Task: estimate the r²SCAN result for BaPd12B6 in R-3m.
Answer: average Bader volume per Ba atom 24.7 Å³, average Bader volume per Pd atom 15.8 Å³ and average Bader volume per B atom 8.2 Å³

Task: estimate the r²SCAN result for Mg2Pt3Zn in Cmmm.
Answer: average Bader volume per Mg atom 5.1 Å³, average Bader volume per Pt atom 23.1 Å³ and average Bader volume per Zn atom 10.6 Å³

Task: estimate the r²SCAN+U result for NiAl2O4 in Imma.
Answer: average Bader volume per Ni atom 10.5 Å³, average Bader volume per Al atom 3.2 Å³ and average Bader volume per O atom 12.3 Å³

Task: estimate the r²SCAN+rVV10 result for Bi14PdBr16 in P-1.
Answer: average Bader volume per Bi atom 30.8 Å³, average Bader volume per Pd atom 20.3 Å³ and average Bader volume per Br atom 38.5 Å³

Task: estimate the r²SCAN+rVV10 result for C10H8N2O3S in P-1.
Answer: average Bader volume per C atom 9.9 Å³, average Bader volume per H atom 5.2 Å³, average Bader volume per O atom 17.5 Å³, average Bader volume per N atom 13.9 Å³ and average Bader volume per S atom 5.0 Å³

Task: estimate the r²SCAN result for Y6P5Te in C2/m.
Answer: average Bader volume per Y atom 15.3 Å³, average Bader volume per P atom 31.6 Å³ and average Bader volume per Te atom 37.0 Å³

Q: What does r²SCAN give for DyPtAl in Pnma?
A: The average Bader volume per Dy atom is 16.2 Å³, the average Bader volume per Pt atom is 32.9 Å³ and the average Bader volume per Al atom is 9.2 Å³.

Task: estimate the r²SCAN+rVV10 result for Cs2UTe4 in I4/mmm.
Answer: average Bader volume per Cs atom 42.0 Å³, average Bader volume per U atom 20.9 Å³ and average Bader volume per Te atom 51.9 Å³

Q: What does r²SCAN give for LiMo2SbO8 in C2/c?
A: The average Bader volume per Li atom is 3.1 Å³, the average Bader volume per Mo atom is 9.0 Å³, the average Bader volume per Sb atom is 18.3 Å³ and the average Bader volume per O atom is 13.4 Å³.

Task: estimate the r²SCAN result for Sc4Pd2CuGa in R-3m.
Answer: average Bader volume per Sc atom 11.3 Å³, average Bader volume per Pd atom 26.5 Å³, average Bader volume per Cu atom 21.5 Å³ and average Bader volume per Ga atom 23.5 Å³

Q: What does r²SCAN give for Ta2Cr3Mn in R-3m?
A: The average Bader volume per Ta atom is 15.4 Å³, the average Bader volume per Cr atom is 12.7 Å³ and the average Bader volume per Mn atom is 13.1 Å³.

Task: estimate the r²SCAN result for YCu11Si in C2/m.
Answer: average Bader volume per Y atom 14.4 Å³, average Bader volume per Cu atom 12.7 Å³ and average Bader volume per Si atom 13.7 Å³

Task: estimate the r²SCAN result for Fe2Pd in Fd-3m.
Answer: average Bader volume per Fe atom 11.1 Å³ and average Bader volume per Pd atom 17.0 Å³

Task: estimate the r²SCAN+rVV10 result for Li2Ba4Cd3As6 in Cmcm.
Answer: average Bader volume per Li atom 4.0 Å³, average Bader volume per Ba atom 27.3 Å³, average Bader volume per Cd atom 23.7 Å³ and average Bader volume per As atom 35.3 Å³

Task: estimate the r²SCAN result for Ba2Au2Al6Si3 in I4mm.
Answer: average Bader volume per Ba atom 24.8 Å³, average Bader volume per Au atom 35.8 Å³, average Bader volume per Al atom 9.7 Å³ and average Bader volume per Si atom 30.1 Å³

Task: estimate the r²SCAN result for Hf3Fe2 in P4/mmm.
Answer: average Bader volume per Hf atom 16.4 Å³ and average Bader volume per Fe atom 17.4 Å³

Task: estimate the r²SCAN result for Mg2Pd3Au in Cmmm.
Answer: average Bader volume per Mg atom 5.5 Å³, average Bader volume per Pd atom 21.1 Å³ and average Bader volume per Au atom 20.4 Å³

Q: What does r²SCAN give for SrCr2P2 in I4/mmm?
A: The average Bader volume per Sr atom is 18.7 Å³, the average Bader volume per Cr atom is 12.3 Å³ and the average Bader volume per P atom is 25.5 Å³.

Q: What does r²SCAN give for Sr5Ta5O17 in Pnnm?
A: The average Bader volume per Sr atom is 16.6 Å³, the average Bader volume per Ta atom is 9.3 Å³ and the average Bader volume per O atom is 14.3 Å³.

Q: What does r²SCAN give for Mg2Ni2Zn in P4/mbm?
A: The average Bader volume per Mg atom is 6.1 Å³, the average Bader volume per Ni atom is 21.5 Å³ and the average Bader volume per Zn atom is 18.6 Å³.

Q: What does r²SCAN give for Sc5CoIn4 in P4/mmm?
A: The average Bader volume per Sc atom is 13.1 Å³, the average Bader volume per Co atom is 22.6 Å³ and the average Bader volume per In atom is 30.6 Å³.

Task: estimate the r²SCAN+rVV10 result for CsDyS2 in R-3m.
Answer: average Bader volume per Cs atom 34.7 Å³, average Bader volume per Dy atom 15.9 Å³ and average Bader volume per S atom 31.7 Å³

Q: What does r²SCAN+rVV10 give for NiSeCl in Pmmn?
A: The average Bader volume per Ni atom is 10.1 Å³, the average Bader volume per Se atom is 22.4 Å³ and the average Bader volume per Cl atom is 25.0 Å³.

Q: What does r²SCAN give for BaCu4Si2 in Cmmm?
A: The average Bader volume per Ba atom is 26.1 Å³, the average Bader volume per Cu atom is 14.3 Å³ and the average Bader volume per Si atom is 21.0 Å³.

Task: estimate the r²SCAN result for Ca2Pd4Si3 in Cmce.
Answer: average Bader volume per Ca atom 12.7 Å³, average Bader volume per Pd atom 20.0 Å³ and average Bader volume per Si atom 15.7 Å³

Task: estimate the r²SCAN result for Co3SnN in Fd-3m.
Answer: average Bader volume per Co atom 11.2 Å³, average Bader volume per Sn atom 20.4 Å³ and average Bader volume per N atom 7.9 Å³

Q: What does r²SCAN give for Ba2Ca3Al3Ge4 in P-62m?
A: The average Bader volume per Ba atom is 30.2 Å³, the average Bader volume per Ca atom is 16.0 Å³, the average Bader volume per Al atom is 18.9 Å³ and the average Bader volume per Ge atom is 41.4 Å³.

Task: estimate the r²SCAN result for Na3Eu(PO4)2 in C2/m.
Answer: average Bader volume per Na atom 8.4 Å³, average Bader volume per Eu atom 15.4 Å³, average Bader volume per P atom 2.8 Å³ and average Bader volume per O atom 15.8 Å³

Task: estimate the r²SCAN+rVV10 result for Cs2AgNbS4 in Fddd.
Answer: average Bader volume per Cs atom 38.6 Å³, average Bader volume per Ag atom 22.0 Å³, average Bader volume per Nb atom 13.9 Å³ and average Bader volume per S atom 34.9 Å³

Task: estimate the r²SCAN result for Ca5Mg4Ag in P4/mmm.
Answer: average Bader volume per Ca atom 17.7 Å³, average Bader volume per Mg atom 42.6 Å³ and average Bader volume per Ag atom 40.3 Å³

Q: What does r²SCAN give for AgHgPuO5 in C2/c?
A: The average Bader volume per Ag atom is 19.4 Å³, the average Bader volume per Hg atom is 24.7 Å³, the average Bader volume per Pu atom is 13.3 Å³ and the average Bader volume per O atom is 14.5 Å³.

Q: What does r²SCAN give for Er5Au2Sb in I4/mcm?
A: The average Bader volume per Er atom is 19.1 Å³, the average Bader volume per Au atom is 32.8 Å³ and the average Bader volume per Sb atom is 40.7 Å³.